Computed values

formula, system, theory, surface-normal KE of Co (t = 12.77 fs) [eV], surface-normal KE of Co (t = 23 fs) [eV], surface-normal KE of Co (t = 36.3 fs) [eV], surface-normal KE of Co (t = 48.68 fs) [eV], surface-normal KE of Co (t = 65.88 fs) [eV], surface-normal KE of Co (t = 86.93 fs) [eV]
clean (0001)-oriented cobalt surface, "recoil ejection of Co from the surface, outermost Co atom (9 Co–Co bonds to the surface) given a recoil energy of 6.708 eV along the outward normal, 0.63 nm² cell, 0 K, single trajectory", r2SCAN molecular dynamics, 6.17, 5.47, 4.42, 3.49, 2.42, 1.54